SrLa2HfO6 (R-3) by r2SCAN => direction-averaged hole mass mh (harmonic mean) 1.702 m_0, Voigt–Reuss–Hill shear modulus 53.49 GPa, Hill-averaged Young's modulus 136.6 GPa, C11 219.4 GPa, C12 99.19 GPa
Hf2MnS4 (C2/m) by PBEsol => theoretical energy band gap 0.0 eV
Cd2ZnS2Te (P3m1), +1.5% uniaxial strain along [1-100] by Stillinger-Weber (force field) => volume per atom 26 Å³ per atom
Be3ZnTe3S (R3m), Cm ordering, 50% unlike pairs by PET-OMAD-S+D3(BJ) (machine-learned potential) => volume per atom 21 Å³ per atom
SrZnSn (P-6m2) by MACE-MPA-0 (machine-learned potential) => C44 22.64 GPa, Voigt-Reuss-Hill Poisson ratio ν_VRH 0.227, aggregate compressional wave velocity VP 3.674 km s⁻¹, polycrystalline transverse sound velocity 2.183 km s⁻¹, Debye temperature from elastic wave velocities 233.8 K
LaYGeN2O2 (P3m1) by MS-B86bl => volume per atom 17 Å³ per atom
ordered Ba0.25Sr0.75ZrO3 (P-42m) by PBEsol => volume per atom 14 Å³ per atom
As2S5 (C2/m) by HSE06+D3(BJ) => theoretical energy band gap 2.0 eV [lab value: As2S5 (amorphous): optical gap = 2.2 eV (optical absorption edge)]
Cs2PdS2 (Cmc21) by PET-OMat-S (machine-learned potential) (remark: without LO-TO splitting) => highest optical phonon frequency at Γ 299 cm^-1
thortveitite-type Mg2As2O7, [010] axis strained uniaxially by -1% by HSE06 => theoretical energy band gap 5.4 eV
TaRu8 (I4/mmm), +0.5% uniaxial strain along [001] by r2SCAN => volume per atom 14 Å³ per atom
In4Al3Sb7 (R3m), +1.5% biaxial strain parallel to (0001) by HSE06 => (0001) out-of-plane strain -0.775 %
NiIn5 (I4/mcm) by MACE-MPA-0 (machine-learned potential) (remark: without LO-TO splitting) => highest optical phonon frequency at Γ 164 cm^-1
TaW3Cu2 (Cmmm), +1.5% uniaxial strain along [010] by HSE06 => theoretical energy band gap 0.0 eV
Au2CuIn (P4/mmm) by HSE06 => mean density of states in a window of roughly ±0.2 eV centred on EF 0.231 states/eV per atom, average electron speed at the Fermi level 14.24 10⁵ m/s
CuGe2P3 (Imm2) by HSE06 => volume per atom 19 Å³ per atom